HSE06 (relaxed in HSE06) run on O vacancy filled by one H in amorphous In-Sn-Zn oxide, In:Sn:Zn atomic ratio 4:1:1, site-averaged (remark: a learned potential made the glass; not checked against measurements) finished: ΔEr per H, empty vacancy (charge 0) + H₂(g) → filled vacancy (charge +1), Fermi level at the conduction-band minimum, negative = exothermic = -0.53 eV, ΔEr per H, empty vacancy (charge +2) + H₂(g) → filled vacancy (charge +1), Fermi level at the conduction-band minimum, negative = exothermic = 0.12 eV